Calculated properties

Al2C7Mg2O3Si6 [#164] | r2SCAN+rVV10 | bulk modulus: 202 GPa
IrOsSSbSeTe [#7] | r2SCAN | bulk modulus: 151 GPa
BeGa2O4 [#148] | r2SCAN | bulk modulus: 160 GPa
AlGePt2 [#14] | PBEsol | bulk modulus: 168 GPa
As16Ga15Tl [#217] | r2SCAN | bulk modulus: 70 GPa
MoCrAl3Si [C2] | r2SCAN | bulk modulus: 139 GPa
O2Si [#15] | r2SCAN | bulk modulus: 143 GPa; vs experimental value: O2Si (amorphous, fused silica): bulk modulus 36.6 GPa
GdHfMgO6Rb3 [#5] | r2SCAN | bulk modulus: 92 GPa
KNa(HNO3)4(NO3)2 [P1] | r2SCAN+D3 | bulk modulus: 15 GPa
Al3CoNi4 [#65] | r2SCAN | bulk modulus: 179 GPa
Ba2CaZn2 [#139] | r2SCAN | bulk modulus: 18 GPa
C6CaCl6Sc7Ta2 [#12] | r2SCAN | bulk modulus: 90 GPa
CsO3Sb [#148] | r2SCAN+rVV10 | bulk modulus: 48 GPa
O12PbRb2W3 [#155] | r2SCAN | bulk modulus: 87 GPa
CsPt8Si8 [#12] | r2SCAN | bulk modulus: 130 GPa
Li23N23Zr12 [#157] | r2SCAN | bulk modulus: 137 GPa
HfLa2STe4 [#55] | r2SCAN+rVV10 | bulk modulus: 60 GPa
CoGaY [#62] | PBEsol | bulk modulus: 107 GPa
LaNiSi [P213] | r2SCAN | bulk modulus: 95 GPa
FeNi2V5 [#115] | r2SCAN | bulk modulus: 191 GPa
Au4N3Ti4 [#166] | r2SCAN | bulk modulus: 190 GPa
InLiNiZr [#216] | r2SCAN | bulk modulus: 112 GPa
B4HN5Na2 [#62] | r2SCAN | bulk modulus: 71 GPa
Al8Ni6Pt4TiZn [#82] | PBEsol | bulk modulus: 184 GPa
Cu2O [Aem2] | r2SCAN+U | bulk modulus: 81 GPa; vs experimental value: Cu2O (Pn-3m): bulk modulus 105 GPa
FeN2Ti [#160] | r2SCAN | bulk modulus: 250 GPa
Y2NiRu [Fm-3m] | r2SCAN | bulk modulus: 100 GPa
Hf2N2Po [P42/nmc] | r2SCAN | bulk modulus: 119 GPa
Na3CdOF3 [P4/mmm] | r2SCAN+rVV10 | bulk modulus: 79 GPa
WMoO6 [P21/c] | r2SCAN+rVV10 | bulk modulus: 73 GPa
AsSSe [#5] | r2SCAN+D4 | bulk modulus: 15 GPa
Al2Na3O12V3 [#230] | r2SCAN | bulk modulus: 109 GPa